Within B2GP-PLYP-D3(BJ)//ωB97X-D3(BJ), the gas-phase dissociative electron attachment e⁻ + SiMe3(NHSiMe3) → SiMe3⁻ + NHSiMe3 (remark: not checked against measurements) is found to have a 0 K thermochemical limit for the reaction of 4.19 eV.
Within PBE0-D3(BJ)//ωB97X-D3(BJ), the gas-phase dissociative electron attachment e⁻ + MnH → Mn + H⁻ (remark: not checked against measurements; a ground state's spin is unsure) is found to have a 0 K thermochemical limit for the reaction of 1.17 eV.